GGA-PBE predicts that a (112̄0)-oriented surface of In₄AlP₂As₃ in R3m, #160 (4.2 Å film) has a γ_surf of 0.39 J/m².
GGA-PBEsol gives the (11-20) surface of MgCd3ZnTe5 in R3m (4.5 Å film) a γ_surf of 0.25 J/m².
MEAM (force field) gives a (112̄0)-oriented surface of CoCu in P6̄m2, #187 (12.3 Å film) a γ_surf of 1.69 J/m².
optB86b-vdW predicts that a (001)-oriented surface of Ta₄C₅ in I4/m, #87 (8.8 Å film) (remark: doubtful: it includes the strain energy of another functional's geometry) has a γ_surf of 1.83 J/m².